First-principles data

Formula	Symmetry	Case	Method	Remark	Result
wurtzite Al₀.₇₅Sc₀.₂₅N doped with 16.7% La on the cation sites	-	stress-free, one quasi-random Al28Sc12La8N48 cell	r²SCAN+rVV10	-	average Bader charge per Al atom 2.48 e; average Bader charge per La atom 1.80 e; average Bader charge per Sc atom 1.88 e; average Bader charge per N atom -2.22 e
aqueous cleavage of the Si-C bond of Si(OH)3-CH2Cl (a cluster model of a low-k film, as made or after a plasma) by F⁻	-	3 further explicit waters, etchant at 1 mol/L, associative path	LC-ωPBE-D3(BJ)/SMD//B3LYP-D4	this method missed its lab check	ΔG‡ at 25 °C (maximum rise in G from the reactants or any prior minimum) 146.5 kJ/mol; log10 of the Eyring rate constant per bond (s⁻¹) at 25 °C and 1 M etchant -12.9
the reaction SiCl3CH3* → CH3* + SiCl3* on Si-terminated CoSi2(111)	-	-	rev-vdW-DF2	this method missed its lab check; a structure isn't fully relaxed	barrier height from the adsorbed reactant to the transition state 2.00 eV; transition-state energy relative to the gas-phase reactant 1.59 eV
Li₈Pb₃	R-3m	r2SCAN structure	LAK	-	average carrier speed at the Fermi level 8.34 ×10⁵ m/s
fourth transition state in the aqueous cleavage of the Si-N bond of Si(NH2)3-N(SiH3)2 (a cluster model of silicon nitride) by H2SO4	-	3 further explicit waters, etchant at 1 mol/L, its parts already together, associative path; at this point: Si-O forms	B3LYP-D4/C-PCM	-	internuclear distance of the scissile Si–N bond to the leaving group 1.745 Å; imaginary frequency magnitude 44 1/cm; incipient Si–O bond length 2.840 Å; angle between the forming bond and the leaving-group bond 74 deg
zinc-blende GeSi	F-43m	Ca on Ge's site, ordered model, charge -2, Ca relaxed off the site, no free-carrier scattering, 1e20 defects/cm³	HSE06 (partly with r²SCAN force constants) + T-matrix and Boltzmann transport	the same calculation in r2SCAN missed its lab check on dopants that give free carriers; from a small supercell, whose images affect the defect strongly; the real, disordered material conducts heat much less well	average rate of phonon scattering by defects at 0.5 THz from bond-stiffness changes alone 0.082 ns⁻¹; average rate of phonon scattering by defects at 1 THz from bond-stiffness changes alone 1.6 ns⁻¹; average rate of phonon scattering by defects at 1.5 THz from bond-stiffness changes alone 70 ns⁻¹; average rate of phonon scattering by defects at 2 THz from bond-stiffness changes alone 67 ns⁻¹; average rate of phonon scattering by defects at 3 THz from bond-stiffness changes alone 160 ns⁻¹; average rate of phonon scattering by defects at 4 THz from bond-stiffness changes alone 130 ns⁻¹
WCl₅ adsorbate on hydroxylated monoclinic HfO₂(-111) with surface densities of 2.3 nm⁻² terminal OH, 2.3 nm⁻² bridging OH and 2.3 nm⁻² H₂O	-	coverage 0.76 per nm², intact	r²SCAN+rVV10	a bond of the surface opens	shortest Cl(adsorbate)-Hf(surface) bond length 2.73 Å; shortest W(adsorbate)-O(surface) bond length 1.76 Å; shortest H···Cl hydrogen-bond distance (surface O-H donor) 2.08 Å; largest change in d(W–Cl) from the free to the adsorbed molecule 0.277 Å
bare, unpassivated (0001) surface of the α polymorph of Al₂O₃	-	N atom (bonded to H, N and C; donating an H bond to O) of intact adsorbed benzotriazole, coverage 0.73 per nm²	r²SCAN on r²SCAN+rVV10 geometries	-	net Bader charge of the nitrogen atom in the ground state -0.86 e; Bader charge of N with the core hole (hole charge included) -0.91 e; screening electrons gained by the adsorbate with the core hole (Bader count, which overstates charge transfer) 0.14